Q: What does PBEsol0 give for HfSnSe3S (Cm) (remark: doubtful: it includes the strain energy of another functional's geometry)?
A: The E_mix (ref. HfSnS4 and HfSnSe4, both P3m1) is 4.268 meV per atom.